According to rev-vdW-DF2, CH3CH2CH3 adsorbed on the Al-terminated Ni2Al3(10-11) surface (remark: this method missed its lab check) has a ΔE_ads (negative for stable adsorption) of -0.30 eV and an E_form using CH4 gas and H2 gas as references of 1.03 eV.
According to r2SCAN+rVV10, trisilylamine adsorbed on clean GaN(10-10) (molecular adsorption, coverage 1.01 nm⁻²) (remark: not checked against measurements; at best metastable, as a reacted form is lower in r2SCAN+rVV10) has a binding energy to the surface (negative if bound) of -1.17 eV.
According to DFT (r2SCAN), bulk GaAs (F-43m) in which Sn substitutes for 6.25% of the As (N_Sn = 1.4×10²¹ cm⁻³) (non-SOC calculation, ordered array of neutral impurities, host at its undoped r2SCAN lattice constants) (remark: the same calculation in HSE06 missed its lab check) has a theoretical doped-minus-undoped band gap difference using the host-like band edges of -0.172 eV.
According to r2SCAN on HSE06 geometries, an Os substitutional on Hf in monoclinic HfO2 in P21/c (defect charge -1, electron spin 1/2, point symmetry ~C1) has a sum of Hf atomic spin populations of 0.01 electrons, a sum of O atomic spin populations of 0.18 electrons and a sum of Os atomic spin populations of 0.80 electrons.
According to hybrid DFT (HSE06), near-interface V_O, monoclinic ZrO2(001) on amorphous SiO2 (depth 5.9 Å into m-ZrO2 measured from interface 2, 3 Zr neighbours) (remark: one site in one model; shallow levels aren't counted) has a favoured charge state with the Fermi level at the valence band edge of monoclinic ZrO2 of 2 e and a stable charge state at E_F = E_CBM of monoclinic ZrO2 of -2 e.
According to r2SCAN on HSE06 geometries, Al on Sn's site next to Zn on Sn's site in rutile SnO2 in P42/mnm (charge -2, spin 1/2, about Cs symmetry, nucleus: Sn with 6 O at 1.99 to 2.12 Å, 3.67 Å from the atom with the most spin) (remark: the isotropic part lacks core polarization) has an isotropic component of the tin-119 hyperfine tensor of 19.7 MHz and an anisotropic ¹¹⁹Sn hyperfine coupling constant b (A∥ = a + 2b) of -0.43 MHz.
According to TASK on r2SCAN geometries, bulk AlAs (F-43m) in which Ge substitutes for 6.25% of the As (N_Ge = 1.4×10²¹ cm⁻³) (non-SOC calculation, ordered array of neutral impurities, host at its undoped r2SCAN lattice constants) (remark: the same calculation in HSE06 missed its lab check) has a theoretical doped-minus-undoped band gap difference using the host-like band edges of -0.244 eV.
According to rev-vdW-DF2, Al(CH3)2(Cp)(ads) → Al(CH3)2(ads) + Cp(ads) on NiAl(110) with Al/Ni termination (remark: this method missed its lab check; an adsorbate's ring lies on the surface, and has nearly left its metal; no saddle was found on the path) has a barrier along the proposed path, relative to the adsorbed reactant of 0.05 eV.
According to HSE06-D3(BJ)//r2SCAN+rVV10, the reaction O-H* + Cu(acac)2 → O-Cu(acac)* + Hacac (first ligand exchange) on (0001)-oriented α-Al2O3 with a hydroxylated surface, 15.3 bridge-bonded OH per nm² (1.37 nm² slab cell) (remark: r2SCAN+rVV10 missed its lab check on barriers; a lower path may exist; the saddle may be that of another motion) has an activation barrier from the adsorbed state of 1.56 eV, a TS energy vs. separated reactants of -0.48 eV, a ΔE‡_rev (adsorbed products) of 0.33 eV and an overall energy barrier including desorption (largest rise from any state to a later one) of 2.22 eV.
At the ωB97M-V//ωB97X-D3(BJ) level, the gas-phase reaction MoO2(acac)2 + SiH3NHSiH3 → MoO(N(SiH3)2)(acac)2(OH) (second reactant: a molecular model of an imide bridge; surface modeled: silicon nitride; acac: acetylacetonate) shows an Eckart tunneling coefficient of the highest-lying transition state at 100 °C of 5.3, an Eckart tunneling coefficient of the highest-lying transition state at 200 °C of 2.5, an Eckart tunneling coefficient of the highest-lying transition state at 300 °C of 1.8 and an Eckart tunneling coefficient of the highest-lying transition state at 400 °C of 1.5.
According to DFT (r2SCAN), an O atom (bonded to 1 In and 2 Zn; to 2 In and 2 Zn without the defect; 2.75 Å from the defect) at an O vacancy (charge +2; the missing O was bonded to 1 In, 1 Ga and 1 Zn; nearest metals Ga at 1.9 Å, Zn at 2.1 Å, In at 3.0 Å, In at 3.1 Å and In at 3.4 Å) in amorphous In-Ga-Zn oxide (In:Ga:Zn = 1:2:1) (remark: not checked against measurements; a learned potential made the glass; the structure isn't a minimum in HSE06; includes a lasting rearrangement of the glass; without the cell's charged background, about 0.2 eV higher per unit of positive charge; with the core hole its sign may differ) has an initial-state chemical shift of the O 1s binding energy from its mean in the defect-free film of -0.17 eV and an O 1s binding energy shift in the initial-state approximation, relative to the same atom without the defect of -0.53 eV.
According to HSE06 ΔSCF, a Zr atom (bonded to 1 H at 2.04 Å and 6 O at 2.05 to 2.28 Å; bonded to the added H; 1.4 Å into the orthorhombic Hf0.5Zr0.5O2 from the interface) at an O vacancy with added 2 H (charge 0; 0.3 Å into the amorphous SiO2 from the interface) in a stack of orthorhombic Hf0.5Zr0.5O2(100)/amorphous SiO2 stack (remark: atoms' shifts narrowly missed their lab check; one small model of the interface; the alloy is an ordered stand-in; atoms move off their sites) has an E_B(Zr 3d, with defect) − E_B(Zr 3d, same atom without defect) of -0.16 eV.
According to rev-vdW-DF2, a bilayer of ZrSSe (S-Zr-Se from the bottom) on PtSe2 midway between AbC AbC and AbC BcA stacking (sites lettered from the bottom, anions in capitals, strained to a common lattice) (remark: not checked against measurements) has a potential step (top vacuum minus bottom vacuum) of -90.1 mV.
At the DFT (r2SCAN) level, an In atom (bonded to 5 O; 3.27 Å from the defect) at interstitial H (charge +1; as a hydroxyl; nearest metals In at 2.5 Å, Zn at 2.5 Å, Zn at 2.5 Å, Ga at 2.8 Å and Zn at 3.1 Å) in InGaZnO4 (amorphous) (remark: such values missed their lab check, which had only other elements; a learned potential made the glass) shows a ¹¹⁵In C_Q of 188 MHz and an electric-field-gradient (EFG) asymmetry η of 0.10.
At the DFT (r2SCAN) level, scandium and hydrogen co-doped monoclinic Hf0.5Zr0.5O2 (P21/c) with cation-site and anion-site dopant fractions of 6.25% and 3.12% respectively (fully relaxed Hf15Zr15Sc2O62H2 supercell, one special quasi-random structure) (remark: not checked against measurements) shows a shortest lattice parameter of the pseudocubic cell of 5.137 Å, an intermediate edge length of the pseudocubic cell of 5.187 Å and a max(a_pc, b_pc, c_pc) of 5.311 Å.
At the DFT-PBEsol level, a single Zr adatom at an A step (with a square microfacet) of Pd(111) (remark: the same calculation in r2SCAN+rVV10 missed its lab check on metal adatoms; the adatom is metastable, as it's lower once it enters or rearranges the surface) shows an atomic adsorption energy at the ascending step edge, relative to the free atom (negative if bound) of -9.390 eV.
At the DFT (r2SCAN) level, a Zn atom (bonded to 4 O; 3.69 Å from the defect) at interstitial H (charge -1; as a hydroxyl; nearest metals Ga at 2.3 Å, In at 2.5 Å, Ga at 2.5 Å, In at 2.6 Å and In at 2.9 Å) in amorphous In-Ga-Zn-O (In:Ga:Zn = 3:2:1) (remark: not checked against measurements; a learned potential made the glass; metals trap two of the electrons, and in HSE06 such forms are almost never as stable as charge +1; includes a lasting rearrangement of the glass; without the cell's charged background, about 0.2 eV higher per unit of positive charge; with the core hole its sign may differ) shows an initial-state chemical shift of the Zn 1s binding energy from its mean in the defect-free film of 0.13 eV and a Zn 1s binding energy shift in the initial-state approximation, relative to the same atom without the defect of 0.11 eV.
At the r2SCAN-D4//ωB97X-D3(BJ) level, the gas-phase dissociative ionization e⁻ + WHEt5 → WEt5 + H⁺ + 2 e⁻ (remark: not checked against measurements) shows a thermodynamic energy threshold E_thr at 0 K of 15.75 eV.
According to r2SCAN on r2SCAN+rVV10 geometries, an N atom (in C6H20AlN3; bonded to H, 2 C and Al; donating an H bond to O; N-C 1.48 to 1.49 Å, N-Al 1.98 Å) of reacted Al(NMe2)3 (turned into C6H20AlN3 (with H2 from the slab, on O)) on α-SiO2(0001) (quartz) with 9.7 geminal Si–OH groups per nm² (adsorbate coverage of 0.70 per nm²) (remark: other products may be lower) has a Bader charge on N in the ground state of -1.34 e, a Bader charge on N in the core-hole state, including the charge of the hole of -1.28 e and an extra electrons in the adsorbate's Bader volumes with the core hole relative to the ground state (overestimate of charge transfer) of 0.09.
According to RPBE at r2SCAN's lattice, the Al self-interstitial in aluminum nitride (AlN) (charge +3, Cs symmetry, local vibrational mode: the highest of 2, mostly of atoms other than the defect's Al) (remark: may lie within the host's longitudinal optical band) has a vibrational frequency in the harmonic approximation of 911 cm⁻¹.
According to harmonic transition-state theory on rev-vdW-DF2, CO dissociation (CO* → C* + O*) on Ru(0001) with atomic fluorine preadsorbed at 11.8 nm⁻² (simulation cell of 1.02 nm² in the surface plane) (remark: this method missed its lab check on clean surfaces' barriers; the barrier may be far too high, as the path may not begin at the reactant's lowest pose) has a log10 of the forward rate coefficient in s⁻¹ at 200 °C of -26.3, a log10 of the forward rate coefficient in s⁻¹ at 300 °C of -19.6, a log10 of the forward rate coefficient in s⁻¹ at 400 °C of -15.0, a 300 °C reverse rate constant per site at unit coverages, log10(k/s⁻¹) of -3.0 and a log10 of the reactive sticking coefficient at 300 °C, neglecting site blocking by the layer of -23.4.
According to HSE06 on r2SCAN geometries, a Zn atom (bonded to 4 O; 2.42 Å from the defect) at interstitial H (charge -1; as a hydroxyl; nearest metals Zn at 2.3 Å, Zn at 2.4 Å, Ga at 2.6 Å, Zn at 2.6 Å and In at 3.0 Å) in amorphous In-Ga-Zn-O (In:Ga:Zn = 1:3:6) (remark: such values missed their lab check; a learned potential made the glass; metals trap two of the electrons, and in HSE06 such forms are almost never as stable as charge +1; includes a lasting rearrangement of the glass) has a nuclear quadrupole coupling constant C_Q of ⁶⁷Zn of -15.6 MHz.
According to r2SCAN with a full core hole, an O atom (neighbours Ga at 1.86 Å (which has 4 O), In at 2.11 Å (5 O), In at 2.11 Å (6 O); 2.78 Å from the defect) at an O vacancy (charge +2; the missing O was bonded to 3 In and 1 Ga; nearest metals In at 2.4 Å, Ga at 2.5 Å, In at 2.5 Å, In at 2.6 Å and Ga at 3.3 Å) in a-InGaO (In:Ga = 2:1) (1 eV smearing, energy calibration from the experimental ZnO peak position) (remark: such values missed their lab check; a learned potential made the glass; includes a lasting rearrangement of the glass) has an O K-edge absorption onset at a cross section of 0.25 Mb of 531.74 eV, an O K-edge XAS intensity-weighted average energy (IWAE, 528–548 eV) of 538.48 eV, an O K-edge XAS peak position (1st of 4 peaks) of 533.8 eV, an E_peak (O K-edge XAS, 2nd of 4 peaks) of 536.3 eV, an energy of the 3rd of 4 absorption maxima at the oxygen K edge of 538.5 eV and an energy of the 4th of 4 peaks in the oxygen K-edge X-ray absorption spectrum of 542.0 eV.
According to r2SCAN+rVV10, a surface Pt atom (bonded to 9 Pt, and to O of the adsorbate; level with the adsorbate-free surface's top heavy atom; one of 3 alike) beside intact adsorbed O2 on pristine platinum (111) substrate (adsorbate coverage of 0.94 per nm²) has a smallest bonded Pt–Pt distance of 2.69 Å, a longest Pt–Pt bond of 3.03 Å and a distance from surface Pt to the bonded O atom of the adsorbate of 2.13 Å.